Computed values

When the gas-phase dissociative ionization e⁻ + SnMe3(NCO) → SnMe2(NCO) + CH3⁺ + 2 e⁻ is calculated with ωB97M-V//ωB97X-D3(BJ) (remark: not checked against measurements), the thermochemical threshold energy at 0 K is 12.70 eV.

We ran ωB97M-V//ωB97X-D3(BJ) on gas-phase negative ion formation via e⁻ + GeH3Cl → GeH3⁻ + Cl (remark: not checked against measurements) and found that its thermochemical threshold energy at 0 K is 2.47 eV.

We ran CCSD(T)//ωB97X-D3(BJ) on the ionizing collision of an electron with a free ScH3 molecule producing ScH2 + H⁺ + 2e (remark: not checked against measurements) and found that its thermochemical threshold energy at 0 K is 16.71 eV.

When the gas-phase ion-pair formation e⁻ + MnMe(CO) → MnMe⁻ + CO⁺ + e⁻ is calculated with PBE0-D3(BJ)//ωB97X-D3(BJ) (remark: not checked against measurements; a structure keeps a stray imaginary mode), the thermochemical threshold energy at 0 K is 14.15 eV.